DFT results

* additional Mo atom in BPSG containing three B and two P atoms for every 14 Si atoms, charge state q = +3, electron chemical potential at midgap, average over the cells' most stable sites: DD-PBE0 on r2SCAN geometries (remark: not checked against measurements; the glass is a bond-switching model) incorporation energy relative to an isolated Mo atom -0.39 eV